Simulation summary

r²SCAN+rVV10 gives Cs2PoBr4Cl2 in I4/mmm a formation energy relative to the convex hull of 4 meV/atom, an atomisation energy per atom of 2.84 eV atom⁻¹, a ρ_calc of 4.56 g/cc and a spin-orbit-corrected formation energy per atom of -1.394 eV atom⁻¹.
r²SCAN gives BaBiPuO6 in P-31c a formation energy relative to the convex hull of 86 meV/atom, an atomisation energy per atom of 5.03 eV atom⁻¹, a ρ_calc of 6.98 g/cc and a spin-orbit-corrected formation energy per atom of -2.309 eV atom⁻¹.
r²SCAN+rVV10 predicts that RbAgI4 in C2/m has a formation energy relative to the convex hull of 76 meV/atom, an atomisation energy per atom of 2.25 eV atom⁻¹, a ρ_calc of 4.57 g/cc and a spin-orbit-corrected formation energy per atom of -0.606 eV atom⁻¹.
r²SCAN+U+rVV10 predicts that Cs2SrVI6 in Fm-3m has a formation energy relative to the convex hull of 53 meV/atom, a ρ_calc of 4.43 g/cc and a spin-orbit-corrected formation energy per atom of -1.492 eV atom⁻¹.